{"formula": "tetragonal Ag2 Be1 Se4 Sn1", "sg": "I4̄, no. 82", "xc": "r²SCAN+rVV10", "ρ_calc [g/cm3]": 5.68, "energy relative to competing phases [meV atom⁻¹]": 15, "cohesive energy [eV/atom]": 3.50}
{"formula": "cubic N₂O₄ (100)", "xc": "r²SCAN+rVV10", "surface formation energy [J m⁻²]": 0.14}